First-principles data

When F-43m SiGe containing 7.3×10²⁰ cm⁻³ of Bi_Si defects (3.12% of Si sites) (ordered alloy, neutral dopants in a periodic supercell, undoped r2SCAN lattice parameters, without SOC) is calculated with TASK on r2SCAN geometries (remark: not checked against measurements; the band is ill-defined at some k-points; the Fermi level is uncertain), the Fermi level position above the CBM is 0.222 eV.
When the reaction Si-Si + H2 → Si-H + H-Si of one molecule with one Si-Si bond in a-Si:H with C_H = 10 at.% (simulation cell: H<sub>12</sub>Si<sub>108</sub>) (averaged over 3 representative bonds) is calculated with r2SCAN on r2SCAN+rVV10 geometries (remark: the same calculation in r2SCAN+rVV10 missed its lab check on reaction energies; a learned potential made the glass; some cells of the glass have a lower form), the energy of the product minus that of the free molecule plus the empty glass is 0.96 eV.
We ran HSE06 on r2SCAN geometries on an O atom (bonded to 2 In, 1 Ga and 1 Zn; 2.91 Å from the defect) at interstitial H (charge -1; as H on metal; nearest metals Ga at 1.6 Å, Ga at 2.1 Å, Zn at 3.3 Å, In at 3.3 Å and Ga at 3.3 Å) in amorphous InGaZnO4 (remark: such values missed their lab check; a learned potential made the glass; usually not the lowest form at this charge) and found that its C_Q(¹⁷O) is 1.48 MHz.
When gaseous CoCl(NH2)⁺ (cation of: amidochlorocobalt) is calculated with ωB97M-V//ωB97X-D3(BJ) (remark: a ground state's spin is unsure), the spin multiplicity of the ground state is 5.
When the elementary step MoO(OH)Cl<sub>2</sub>* + * → MoOCl<sub>2</sub>* + OH* on Mo(321) is calculated with rev-vdW-DF2 (remark: this method missed its lab check; further bonds break past the saddle), the forward activation barrier from the adsorbed reactant is 0.43 eV.
We ran r2SCAN-D4//ωB97X-D3(BJ) on the gas-phase dissociative ionization e⁻ + Zr(OEt)2 → Zr(OEt) + OEt⁺ (rearranged) + 2 e⁻ (remark: not checked against measurements; a ground state's spin is unsure) and found that its reaction threshold energy from thermochemistry at 0 K is 11.29 eV.
We ran scalar-relativistic r2SCAN on the S–Pd pair (neutral atoms, isolated) (lowest potential curve found, separated-atom asymptote set to zero) (remark: not checked against measurements) and found that its two-body interaction energy at 0.25 Å separation is 7913.9 eV, its two-body interaction energy at 0.3 Å separation is 5247.9 eV, its two-body interaction energy at 0.35 Å separation is 3647.4 eV, its two-body interaction energy at 0.4 Å separation is 2548.9 eV, its two-body interaction energy at 0.45 Å separation is 1823.1 eV and its two-body interaction energy at 0.5 Å separation is 1339.2 eV.
We ran B3LYP-D4/C-PCM on the second transition state in the aqueous cleavage of the Si-H bond of Si(GeH3)2F-H (a cluster model of SiGe) by F⁻ (3 further explicit waters, etchant at 1 mol/L, associative path; at this point: Si-H breaks and H transfer) and found that its Si-H bond distance (bond to the leaving group) is 2.094 Å and its unsigned wavenumber of the imaginary mode is 448 cm-1.
We ran DFT (r2SCAN) on a Zn atom (bonded to 4 O; 3.59 Å from the defect) at an O vacancy (charge +2; the missing O was bonded to 3 Ga; nearest metals Ga at 2.3 Å, Ga at 2.3 Å, Ga at 2.6 Å, Ga at 2.8 Å and Ga at 3.5 Å) in a-GaZnO (Ga:Zn = 5:1) (remark: such values missed their lab check; a learned potential made the glass; the sign means little, as η is near 1) and found that its ⁶⁷Zn quadrupole coupling constant (C_Q) is 36.5 MHz and its electric field gradient asymmetry parameter is 0.91.
We ran DD-r2SCAN on substitutional carbon on the oxygen site in baddeleyite-type hafnium dioxide (ground-state configuration in each charge state) (remark: not checked against measurements) and found that its relaxation volume in charge state -2 with the Fermi level at the valence band maximum is 10.4 Å³, its relaxation volume of the defect with charge -2, electron chemical potential at the CBM is 7.9 Å³, its biaxial strain coefficient of the formation energy ((001) plane, tensile strain positive) in charge state -2, Fermi energy at the valence-band maximum is -151 meV/% and its rate of change of formation energy with axial tensile strain, stress applied along [100] only, charge -2, electron chemical potential at the valence band maximum is -150 meV/%.
We ran DFT (PBEsol) on rutile TiO2 with 1 Si for Ti in 8 formula units ((001) film at -2% biaxial strain, space group C2/m, the ideal rutile cell's axes a ≤ b, single domain at 0 K and fixed strain) (remark: the same calculation in r2SCAN+rVV10 missed its lab check; undoped rutile TiO2 comes out much too soft) and found that its smallest principal static dielectric constant ε<sub>s</sub>,min is 78.0, its middle eigenvalue of the static dielectric tensor is 89.9 and its static relative permittivity ε<sub>r</sub> (maximum principal value) is 123.
When substitutional ruthenium on the molybdenum site in moly disilicide (I4/mmm) is calculated with optB86b-vdW on r2SCAN geometries (remark: not checked against measurements; may not be converged with the cell's size), the solution energy of Ru relative to bulk Ru and bulk Mo is 0.56 eV.
We ran CCSD(T)//ωB97X-D3(BJ) on the gas-phase dissociative ionization e⁻ + BCl2(NEtMe) → BCl2 + NEtMe⁺ (rearranged) + 2 e⁻ (remark: not checked against measurements) and found that its reaction threshold energy from thermochemistry at 0 K is 10.61 eV.
We ran r2SCAN-D4//ωB97X-D3(BJ) on the gas-phase dissociative ionization e⁻ + BeS → Be + S⁺ + 2 e⁻ (remark: not checked against measurements) and found that its reaction threshold energy from thermochemistry at 0 K is 13.96 eV.
We ran r2SCAN+rVV10//rev-vdW-DF2 on star-C4 adsorbed on Al/Ir-terminated IrAl(110) (star-C4: three bare carbon atoms around a fourth) (remark: the same calculation in rev-vdW-DF2 missed its lab check) and found that its formation energy ΔE<sub>f</sub> with respect to gaseous CH<sub>4</sub> and H<sub>2</sub> is 9.96 eV.
We ran scalar-relativistic PBE0 on the Se–W pair (neutral atoms, isolated) (head-on approach along the lowest potential curve found, at the stated c.m. energy) (remark: not checked against measurements; lacks spin-orbit coupling, which matters here) and found that its distance of closest approach at 1 eV is 1.778 Å, its distance of closest approach at 3 eV is 1.720 Å, its distance of closest approach at 10 eV is 1.593 Å, its distance of closest approach at 30 eV is 1.407 Å, its distance of closest approach at 100 eV is 1.150 Å and its distance of closest approach at 300 eV is 0.908 Å.